Computed values

[a collision-limit estimate on PBE0-D3(BJ) with Lindemann falloff] the gas-phase reaction Al(acac)I2 → Al(acac)I + I, acac: acetylacetonate (remark: not checked against measurements): log10 of an upper bound on the rate constant in s⁻¹ (300 °C, in 100 Pa of N2) = -15.2